Calculations on bond scission in Ti(CH$_3$)Cl$_3$* giving TiCl$_3$* and CH$_3$* on the Al-terminated (110) facet of Al$_3$Ti bearing 17.1 Al adatoms per nm² (1.4 nm² cell) with harmonic transition-state theory on rev-vdW-DF2 (remark: this method missed its lab check on clean surfaces' barriers; the path may rise further; only an estimate, as no saddle converged; may be too fast, as any rise to the separated fragments isn't counted) yield a log10 of the forward rate constant in s⁻¹ (200 °C) of 10.5, a log10 of the forward rate constant in s⁻¹ (300 °C) of 10.7, a log10 of the forward rate constant in s⁻¹ (400 °C) of 10.9 and a log10 of the reaction probability per collision from the gas (300 °C) of -1.3.
Calculations on the reaction Ir(CH2CHCH2)* + O* → Ir* + CH2CH(CH2)O* on Ir(100) with harmonic transition-state theory on RPBE//rev-vdW-DF2 (remark: the saddle is only one stage's, and another may be higher; DFT didn't follow the whole path; an earlier saddle may be higher) yield a log10 of the forward rate constant in s⁻¹ (200 °C, per site at unit coverages) of -2.7, a log10 of the forward rate constant in s⁻¹ (300 °C, per site at unit coverages) of 0.0, a log10 of the forward rate constant in s⁻¹ (400 °C, per site at unit coverages) of 1.8 and a log10 of the backward rate constant in s⁻¹ (300 °C, per site at unit coverages) of 4.5.
Calculations on a Zn atom (bonded to 4 O; 3.44 Å from the defect) at interstitial H (charge -1; as a hydroxyl; nearest metals Zn at 2.5 Å, In at 2.6 Å, Zn at 2.9 Å, In at 2.9 Å and Zn at 3.4 Å) in amorphous In-Ga-Zn oxide (In:Ga:Zn = 1:1:4) with r2SCAN (remark: such values missed their lab check; a learned potential made the glass; metals trap two of the electrons, and in HSE06 such forms are almost never as stable as charge +1; includes a lasting rearrangement of the glass; the sign means little, as η is near 1) yield a quadrupole coupling C_Q of ⁶⁷Zn of -20.0 MHz and a field-gradient asymmetry η of 0.95.
With r2SCAN, we obtain for an O atom (bonded to 1 In, 1 Ga and 2 Zn; to 1 Ga and 2 Zn without the defect; 3.84 Å from the defect) at an O vacancy (charge +2; the missing O was bonded to 1 Ga and 3 Zn; nearest metals Zn at 1.7 Å, Ga at 2.3 Å, Ga at 2.6 Å, Zn at 2.8 Å and Zn at 2.8 Å) in a-In–Ga–Zn–O with cation ratio In:Ga:Zn = 1:3:6 (remark: not checked against measurements; a learned potential made the glass; includes a lasting rearrangement of the glass; without the cell's charged background, about 0.2 eV higher per unit of positive charge; with the core hole its sign may differ) an initial-state O 1s binding-energy shift (relative to its element's mean in the defect-free film) of -0.01 eV and an initial-state O 1s binding-energy shift (relative to the same atom without the defect) of 0.34 eV.
With rev-vdW-DF2 on r2SCAN+rVV10 geometries, we obtain for one N2 molecule in non-crystalline SnO$_2$ (remark: not checked against measurements; a learned potential made the glass; for the intact gas, which may also react with the glass; in some cells a lower path may be missing, or what the saddle joins is unconfirmed, or the top is approximate, as no saddle converged) a barrier to permeation (highest point of the easiest path through the glass, relative to the free gas, median over 5 cells) of 4.90 eV and a barrier to diffusion (highest point of the easiest path through the glass, relative to the lowest site, median over 5 cells) of 2.96 eV.
With RPBE-D3//r2SCAN+rVV10, we obtain for WCl$_5$ adsorbate on a clean In$_{0.5}$Ga$_{0.5}$As(110) substrate (coverage 0.69 per nm², intact) (remark: the same calculation in r2SCAN+rVV10 missed its lab check; the gap nearly closes, so it's sensitive to the cell and method; the alloy is an ordered stand-in) an adsorption energy (negative if bound) of -1.73 eV.
With r2SCAN, we obtain for Ge interstitial migration in AlTi$_2$N in P6$_3$/mmc a magnetic moment of Ge (at the transition state) of 0 μB, a relaxation volume (at the transition state) of 10.7 Å³, a shortest Ge-Al distance (at the transition state) of 2.32 Å and a shortest Ge-Ti distance (at the transition state) of 2.55 Å.
Calculations on a Zn atom (bonded to 4 O; 2.63 Å from the defect) at interstitial H (charge +1; as a hydroxyl; nearest metals Zn at 2.5 Å, Zn at 2.6 Å, Zn at 2.6 Å, Zn at 2.7 Å and Zn at 2.9 Å) in amorphous In-Zn mixed oxide with a molar In-to-Zn ratio of 1:2 with r2SCAN (remark: such values missed their lab check; a learned potential made the glass) yield a quadrupole coupling C_Q of ⁶⁷Zn of 22.4 MHz and a field-gradient asymmetry η of 0.62.
With B2GP-PLYP-D3(BJ)//ωB97X-D3(BJ), we obtain for the gas-phase dissociation Ti(OtBu)4 → Ti(OtBu)3 + OtBu (remark: not checked against measurements) a bond dissociation energy at 0 K of 4.45 eV.
With HSE06, we obtain for a complex of a missing Ga atom and Mn at the Ga position in hexagonal gallium(III) nitride (charge +1, spin 2, about C1 symmetry, nucleus: Ga with 4 N at 1.93 to 1.95 Å, 5.17 Å from the atom with the most spin) (remark: a state with opposed spins is lower; the ground state is unsure; the isotropic part lacks core polarization) an isotropic ⁶⁹Ga hyperfine coupling a of -24.9 MHz and an axial ⁶⁹Ga hyperfine coupling b (A∥ = a + 2b) of -0.26 MHz.
Calculations on a complex of a missing P atom and Si at the Ga position in cubic gallium(III) phosphide (charge +1, spin 1/2, about Cs symmetry, nucleus: P with 1 Si at 2.29 Å and 3 Ga at 2.39 Å, 2.29 Å from the atom with the most spin, mean of 2 alike) with HSE06 (remark: this charge is never the stable one; the isotropic part lacks core polarization) yield an isotropic ³¹P hyperfine coupling a of 67.1 MHz and an axial ³¹P hyperfine coupling b (A∥ = a + 2b) of 15.9 MHz.
With ωB97X-D3(BJ), we obtain for the transition state of the gas-phase silylation Sc(Me-amd)Cp2 + Si2H6 → Sc(SiH3)Cp2 + SiH3N(C(CH3)(NCH3))(CH3) (singlet path; Me-amd: N,N'-dimethylacetamidinate) a magnitude of the imaginary frequency of 72 cm-1, a Sc-Si distance (additional bond between the two reactants) of 2.80 Å, a Sc-Si Mayer bond order (additional bond between the two reactants) of 0.30, a Sc-H distance (additional bond between the two reactants) of 2.03 Å, a Sc-H Mayer bond order (additional bond between the two reactants) of 0.18 and a total Hirshfeld charge on the first reactant's atoms of 0.12 e.